Simulation summary

When a substitutional vanadium impurity at the Si site in fluorite-type NiSi2 (V doping level: 2.5%) is calculated with DFT (r2SCAN), the DOS within ~0.4 eV of E_F is 0.277 states/eV per atom, the spin polarization near the Fermi level is 12.56 %, the cell spin magnetic moment is 2.807 μB and the maximum atom-resolved spin moment is 1.946 μB.
When Bi substituting for Nb (4-fold site) in Nb5Si3 [Fmmm] (1 in 20) is calculated with MACE-MPA-0 (machine-learned potential), the substitution energy E_sub is 4.26 eV.
When the (101) surface of HfTi2Si2 [P4/mbm] (9.0 Å film) is calculated with DFT (PBEsol), the surface energy is 2.55 J m-2.
We ran DFT (PBEsol) on HfNbInC [P-3m1] and found that its lowest zone-center optical phonon frequency (negative if imaginary) is 58.47 1/cm.
We ran DFT (LDA) on a substitutional Nb impurity at the Ta site (NbTa) in TaWMoCo9 [R3m] (sublattice concentration 1/4) and found that its DOS within ~0.4 eV of E_F is 0.953 states/eV per atom.
When a (001) film of GeO2 (about 10 Å thick, with tellurium in place of the outermost oxygen) is calculated with hybrid DFT (HSE06), the calculated smallest direct gap is 2.423 eV.
When Hf3VO8 [C2/m] is calculated with TASK, the maximum atom-resolved spin moment is 1.101 μB.
When KNaBeGeCl6 [R3] is calculated with DFT (PBEsol) (remark: doubtful), the direction-averaged hole mass m_h (harmonic mean) is 3.754 m_0.